PET-MAD-S 1.6+D3(BJ) (machine-learned potential) gives the (110) surface of FrTlCl3 [Fm-3m] (15.6 Å film) an E_surf of 0.2 J/m2. HSE gives a (100) film of AuGeTe4 (about 10 Å thick (on the ordered crystal's own axes), with S for the outermost Te) (remark: doubtful) a N(E) within ~0.2 eV of EF of 0.355 states/eV per atom. SCAN+rVV10 predicts that Mn(111) [Pm-3n, No. 223] (slab thickness = 6.6 Å) (remark: doubtful: it includes the strain energy of another functional's geometry) has an E_surf of 1.1 J/m2. GGA-PBEsol gives a neutral Mn-site vacancy in a sheet of MnTeMoO6 (36 atoms per supercell) a total magnetization of the cell of 13 μB and a highest spin moment of any atom of 3.889 μB.